DFT results

## rutile GeO<sub>2</sub> [P4<sub>2</sub>/mnm], Ge vacancy defect, defect charge -2, spin quantum number 1, point symmetry close to -1 (C<sub>i</sub>)
PBEsol on HSE06 geometries results
total spin-up minus spin-down population of the Ge atoms: -0.04 electrons
total spin-up minus spin-down population of the O atoms: 2.04 electrons

## c-Si, Ge–vacancy pair, Q = +1, S = 1/2, point group ~Cs
DD-PBE0 on HSE06 geometries results
remark: sensitive to the k-mesh
total spin-up minus spin-down population of the Ge atoms: 0.06 electrons
total spin-up minus spin-down population of the Si atoms: 0.94 electrons

## zinc-blende SiGe [F-43m], vacancy of Si next to interstitial H, an ordered alloy, charge -1, spin 1, about C3v symmetry
DD-PBE0 on HSE06 geometries results
total spin-up minus spin-down population of the Ge atoms: 1.22 electrons
total spin-up minus spin-down population of the H atoms: 0.06 electrons
total spin-up minus spin-down population of the Si atoms: 0.71 electrons